{"formula": "O interstitial near the polar-face interfaces of SiO2 on 4H-SiC, model 3", "case": "1.0 Å into the amorphous SiO2 from interface 1, the Si face, (0001), of 4H-SiC against SiO2, bonded to 2 Si at charge 0, bonded to 2 Si at charge -2", "xc": "HSE06", "remark": "one site in one model; its rebonding leaves an atom further out short of a bond; the defect moves or rebonds away from this site; this method missed its lab check", "A_iso(C-13) at the site of maximum spin density, q = -1 [MHz]": 87.1}